* In2AlPAs2 in Cm, (010) surface, 6.3 Å film: MACE-MPA-0 (machine-learned potential) γ_surf 0.56 J/m2
* orthorhombic TiW in Cmmm, No. 65, (0 1 0)-oriented surface, t_film = 9.0 Å: PET-OMat-S (machine-learned potential) γ_surf 2.16 J/m2
* hexagonal AgAl in P-6m2, No. 187, (11-20)-oriented surface, t_film = 4.5 Å: DFT-PBE γ_surf 0.97 J/m2
* cubic copper in Fm-3m, No. 225, (3 1 1)-oriented surface, t_film = 10.7 Å: LDA (VWN) (remark: doubtful: it includes the strain energy of another functional's geometry) γ_surf 2.11 J/m2 [observed: Cu (Fm-3m): mean surface energy 1.7 J/m² (solid-vapor)]
* LuAuGe in P63mc, (11-20) surface, 4.4 Å film: PET-OMat-S (machine-learned potential) γ_surf 1.09 J/m2
* MgSiO3 in R3c, (11-20) surface, 9.8 Å film: DFT-PBEsol (remark: doubtful: it includes the strain energy of another functional's geometry) γ_surf 1.45 J/m2
* monoclinic TaNbCN in Cm, No. 8, (0 1 0)-oriented surface, t_film = 9.0 Å: MACE-MPA-0 (machine-learned potential) γ_surf 2.28 J/m2
* cubic aluminium nitride in F-43m, No. 216, (1 1 0)-oriented surface, t_film = 4.6 Å: DFT-PBEsol γ_surf 2.51 J/m2
* orthorhombic WTiO4 in Imm2, No. 44, (1 0 0)-oriented surface, t_film = 4.0 Å: DFT-PBEsol γ_surf 0.62 J/m2
* hexagonal Pt2CdSn in P-6m2, No. 187, (11-20)-oriented surface, t_film = 8.3 Å: PET-OMAD-S (machine-learned potential) γ_surf 1.13 J/m2
* monoclinic GeSi2N4 in P21/m, No. 11, (0 1 0)-oriented surface, t_film = 7.5 Å: DFT-PBE γ_surf 2.39 J/m2
* orthorhombic HfPtGe2 in Pmn21, No. 31, (1 0 0)-oriented surface, t_film = 5.7 Å: r2SCAN+SOC (remark: doubtful: it includes the strain energy of another functional's geometry) γ_surf 1.46 J/m2
* tetragonal Ru2Al3 in I4/mmm, No. 139, (0 0 1)-oriented surface, t_film = 7.2 Å: DFT-PBEsol (remark: doubtful: it includes the strain energy of another functional's geometry) γ_surf 1.54 J/m2
* orthorhombic HfMoO5 in Pmn21, No. 31, (1 0 0)-oriented surface, t_film = 5.7 Å: DFT-PBEsol γ_surf 0.39 J/m2
* rock-salt hafnium(IV) carbide in Fm-3m, No. 225, (0 0 1)-oriented surface, t_film = 7.0 Å: DFT-PBE γ_surf 1.77 J/m2 [observed: HfC (phase not stated): mean surface energy 1.825 J/m² (1773 K, multiphase equilibrium)]
* CsICl2 in R-3m, (10-10) surface, 7.2 Å film: MACE-MPA-0+D3(BJ) (machine-learned potential) γ_surf 0.20 J/m2
* orthorhombic FePtNi2 in Pmmm, No. 47, (1 1 0)-oriented surface, t_film = 6.4 Å: DFT-r2SCAN (remark: doubtful: it includes the strain energy of another functional's geometry) γ_surf 1.91 J/m2
* tetragonal strontium hafnium oxide in I4/mcm, No. 140, (1 0 0)-oriented surface, t_film = 8.6 Å: DFT-PBE (remark: doubtful: it includes the strain energy of another functional's geometry) γ_surf 1.31 J/m2
* HgTe in F-43m, (110) surface, 11.5 Å film: DFT-PBE (remark: doubtful: it includes the strain energy of another functional's geometry) γ_surf 0.13 J/m2
* full-Heusler Co2FeAl, (1 1 0)-oriented surface, t_film = 4.0 Å: PET-OMat-S (machine-learned potential) γ_surf 2.23 J/m2
* orthorhombic WMoGeSi3 in Amm2, No. 38, (0 1 0)-oriented surface, t_film = 9.1 Å: DFT-PBEsol γ_surf 2.33 J/m2
* SnGeO4 in P-421m, (100) surface, 7.0 Å film: PBE+D3(BJ) (remark: doubtful: it includes the strain energy of another functional's geometry) γ_surf 1.23 J/m2
* β-TaNO in P21/c, (001) surface, 5.1 Å film: DFT-PBE (remark: doubtful: it includes the strain energy of another functional's geometry) γ_surf 1.37 J/m2
* trigonal Cd2HgS2Se in P3m1, No. 156, (11-20)-oriented surface, t_film = 4.3 Å: PET-MAD-S 1.6 (machine-learned potential) γ_surf 0.29 J/m2
* monoclinic Ca2Ti2MnO8 in C2/m, No. 12, (1 1 0)-oriented surface, t_film = 5.2 Å: SevenNet-l3i5+D3(BJ) (machine-learned potential) γ_surf 1.12 J/m2
* rhombohedral CdInAlO4 in R3m, No. 160, (11-20)-oriented surface, t_film = 5.0 Å: DFT-PBEsol (remark: doubtful: it includes the strain energy of another functional's geometry) γ_surf 1.24 J/m2
* CoNiSi4 in R-3m, (11-20) surface, 3.8 Å film: DFT-r2SCAN γ_surf 1.67 J/m2
* monoclinic BaPbSn2S4 in C2/m, No. 12, (0 1 0)-oriented surface, t_film = 8.4 Å: PET-OMat-S (machine-learned potential) γ_surf 0.19 J/m2
* cubic nickel in Fm-3m, No. 225, (3 1 1)-oriented surface, t_film = 14.5 Å: DFT (LDA) γ_surf 2.95 J/m2 [observed: Ni (Fm-3m): mean surface energy 2.28 J/m² (crystal-vapor)]
* cubic wolfram in Im-3m, No. 229, (1 1 1)-oriented surface, t_film = 7.4 Å: SevenNet-l3i5 (machine-learned potential) γ_surf 4.78 J/m2 [observed: W (Im-3m): mean surface energy 2.9 J/m² (crystal-vapour)]
* FeB-type YNi, (0 1 0)-oriented surface, t_film = 8.1 Å: PET-MAD-S 1.6 (machine-learned potential) γ_surf 1.44 J/m2
* NaIn in Pm-3m, (110) surface, 16.1 Å film: DFT-PBE γ_surf 0.16 J/m2